First-principles data

* amorphous form of InGaZnO4, O atom (bonded to 1 In and 3 Zn; 2.32 Å from the defect) at an O vacancy holding one H (charge -1; as H on metal; the missing O was bonded to 1 In and 3 Zn; nearest metals In at 1.4 Å, Zn at 2.2 Å, Zn at 2.4 Å, Zn at 3.0 Å and In at 3.2 Å): LAK on r²SCAN geometries (remark: such values missed their lab check; a learned potential made the glass; metals trap two of the electrons, and in HSE06 such forms are almost never as stable as charge +1; includes a lasting rearrangement of the glass) ¹⁷O C_Q -2.38 MHz